First-principles data

Formula	Symmetry	Case	Method	Computed smallest direct gap [eV]
trigonal ScGe2BiTe5	P3m1	(0001) biaxial strain, ε = -1%	HSE06 hybrid DFT	1.005